Simulation summary

Within DFT-HSE06, O_Se in the top Se plane paired with the nearest-site O_Se in the bottom plane of free-standing ML 2H-MoSe2 (remark: a lower bound, as the guest's own compounds aren't counted; not checked against measurements) is found to have a neutral-state formation energy, Mo-rich, relative to O2 gas for O of -4.84 eV and a neutral-state formation energy, Se-rich, relative to O2 gas for O of -2.53 eV. Within HISS, an O dangling bond (backed by three Hf) with added H near the interface of amorphous HfO2 on monolayer WS2 (1.5 Å into the amorphous HfO2 from interface 2) (remark: one site in one model; shallow levels aren't counted; a lower structure may be missing) is found to have a thermodynamically stable charge state over the entire 1L-WS2 band gap of 0.00 e. Within ωB97M-V/SMD//B3LYP-D4, the second transition state in the aqueous cleavage of the In-O bond of In(OH)2(H2O)-OGa(OH)2(H2O) (a cluster model of an oxide of In, Ga, Zn or Sn, such as IGZO or ITO) by HF2⁻ (3 further explicit waters, etchant at 1 mol/L, a path on which the metal first binds the new group; at this point: In-F forms) is found to have a Wiberg bond order (WBO) of the forming indium–fluorine bond of 0.17. Within ωB97M-V/SMD//B3LYP-D4, the aqueous cleavage of the Ge-Ge bond of Ge(GeH3)(OH)2-GeH3 (a cluster model of germanium) by HF2⁻ (1 further explicit water, etchant at 1 mol/L, associative path) (remark: this method missed its lab check; with so few waters the separated reactants lie too high, so the etchant seems too reactive) is found to have a G(reactant complex) − G(separated reactants) at 25 °C of 17.5 kJ mol⁻¹, a Gibbs free energy of the first transition state (Ge-F bond formation) relative to the separated reactants at 25 °C of 56.9 kJ mol⁻¹, a Gibbs free energy of the first intermediate (adduct) relative to the separated reactants at 25 °C of 35.7 kJ mol⁻¹, a Gibbs free energy of TS2 (Ge–Ge bond cleavage) relative to the separated reactants at 25 °C of 107.7 kJ mol⁻¹, a ΔG(IM2) relative to isolated reactants (bond cleaved, new group on central atom, T = 25 °C) of 106.7 kJ mol⁻¹ and a G_rel of the 3rd TS (2 H transfers, T = 25 °C, separated reactants as reference) of 112.8 kJ mol⁻¹. Hf/N-terminated HfN(100) with adsorbed CH2C(CH2)NH was studied in rev-vdW-DF2 (remark: this method missed its lab check), where its formation energy E_f with respect to gaseous CH4, NH3 and H2 equals 1.55 eV. Ar migration by the interstitial mechanism in Ti2N [P42/mnm] (at the highest saddle for diffusion in three dimensions, Ar next to 6 Ti and 6 N, host N displaced off the lattice sites) was studied in DFT-r2SCAN (remark: rough, from a coarse k-mesh), where its Ω_rel equals 19.1 Å^3. Nb incorporated on the Ca sublattice in alpha-CaF2 was studied in DFT-HSE06, where its zero-phonon transition energy for electron capture by the q = +2 defect equals 4.76 eV, its lattice reorganization energy λ (e⁻ capture, initial q = +2) equals 2.42 eV, its average phonon energy ⟨ħω⟩ for electron trapping at a defect of charge +2 equals 46 meV, its Huang–Rhys factor S (lower bound, electron capture, q = +2) equals 52.3, its classical barrier for electron capture by multiphonon emission at a center of charge +2 equals 0.56 eV and its peak emission energy Eem for electron capture at charge +2 (if radiative) equals 2.34 eV. diffusive transport of In in a bulk bcc Mo matrix was studied in RPBE (remark: the same calculation in r2SCAN missed its lab check), where its migration energy of the In–vacancy pair on Mo sites equals 1.46 eV.